First-principles data

regular Si-Si bond with added H near the interface of SiO2 on Si(001), 0.2 Å from interface 2 on the amorphous SiO₂ side; HSE06 hybrid DFT (remark: one site in one model; the passivant doesn't stay bonded at the defect; not checked against measurements); binding energy (positive if bound) relative to interstitial H 7.1 Å into the Si (Fermi level at the CBM of Si): 0.49 eV